## Al4N2PSb [Cm, monoclinic]
rev-vdW-DF2 results
density of states within about 0.2 eV of the Fermi level: 0.219 states/eV per atom

## manganese iridium cobalt germanide (MnIrCoGe) [F-43m, cubic]
DFT-LDA results
density of states within about 0.2 eV of the Fermi level: 0.370 states/eV per atom
mean Fermi velocity: 4.390 10⁵ m/s
spin polarisation near the Fermi level: 37.12 %
largest spin moment on one atom: 3.112 μB